Al1 Cu1 Hg2 Te4 in I-4, no. 82, temperature: 300 by Boltzmann equation in r2SCAN+rVV10 => isotropically averaged lattice contribution to the thermal conductivity at 300 K (vdW-corrected r2SCAN) 1.18 W/m-K, smallest principal value of the lattice thermal conductivity tensor at 300 K from the Boltzmann transport equation with r²SCAN 1.13 W/m-K, r2SCAN Boltzmann-transport lattice thermal conductivity anisotropy (highest/lowest direction) at 300 K 1.13, mean fractional phonon linewidth at T = 300 K from r²SCAN Boltzmann transport calculations 4.30 %, relative coherence contribution to the lattice thermal conductivity at 300 K (BTE, r2SCAN) 6.00 %
O3 Sr1 Zn2 in P212121, no. 19 by r²SCAN => cell volume per atom 15 Å³/atom
Zr5AlPb3 in P63/mcm by r²SCAN => theoretical density 9.15 g/cm3, E_compound − E_competing phases -26 meV atom⁻¹, cohesion energy 4.95 eV/atom, density of states at the Fermi level 0.63 per eV per atom
dysprosium monoarsenide (DyAs) in Fm-3m, no. 225 by r2SCAN, with independent particles => 193 nm k value of the film 2.25, 193 nm refractive index (RI) of the film 1.76
aluminium antimonide (AlSb) in F-43m, no. 216 by r²SCAN => r2SCAN-BTE κ_l ∥ a at 300 K 61.35 W/m-K, κ_L along b at 300 K (r2SCAN, phonon BTE) 61.35 W/m-K, lattice thermal conductivity κ_L in the c direction at 300 K from the phonon BTE with the r2SCAN functional 61.35 W/m-K, phonon mean free path at which the normalized cumulative κ_L reaches 0.5 (BTE with r2SCAN, T = 300 K) 342.5 nm, direction-averaged phonon thermal conductivity of the isotopically pure crystal at 300 K from the Boltzmann transport equation with r2SCAN 64.85 W/m-K, τ_4ph⁻¹/τ_tot⁻¹ for heat-carrying modes (r2SCAN-BTE, T = 300 K) 23.6 %; vs observed: thermal conductivity 0.6 W/(cm K), or 60 W/(m K) (298 K, lattice part), thermal conductivity 57 W/(m K) (zincblende, 298 K)
Be1 Mg1 O4 Zn2 in I-42m, no. 121 by Boltzmann equation in r2SCAN => relative coherence contribution to the lattice thermal conductivity at 300 K (BTE, r2SCAN) 1.12 %, r2SCAN Boltzmann-transport lattice thermal conductivity anisotropy (highest/lowest direction) at 300 K 1.15, smallest principal value of the lattice thermal conductivity tensor at 300 K from the Boltzmann transport equation with r²SCAN 26.21 W/m-K, mean fractional phonon linewidth at T = 300 K from r²SCAN Boltzmann transport calculations 0.72 %, orientation-averaged phonon thermal conductivity at 300 K from r²SCAN Boltzmann transport calculations 28.88 W/m-K, r2SCAN orientationally averaged lattice thermal conductivity κ_lat for 20 nm grains at 300 K 8.09 W/m-K
Bi4 S2 Se1 in R-3m, no. 166 by LDA => modulus of elasticity in shear 21 GPa, Young's modulus E 56 GPa
Sb2 Ta1 Ti2 in P4/mbm, no. 127 by r²SCAN => net magnetic moment μ 0.0 μ_B/atom
Hf4 N5 Zr1(01-12) surface in R3m, no. 160 by r²SCAN => γ_surf 2.1 J/m^2
Li3HoP2 in P-3m1 by r2SCAN+rVV10 (remark: 4f moments left out) => net magnetic moment μ 0.0 μ_B/atom
Cd5 Na7 in C2/m, no. 12 by r2SCAN+rVV10, from the optical spectrum => free-carrier plasma frequency ω_p 4.67 eV
Ga1 Mg1 O12 P3 Ti1 in R3c, no. 161 by r2SCAN+U => incompressibility 144 GPa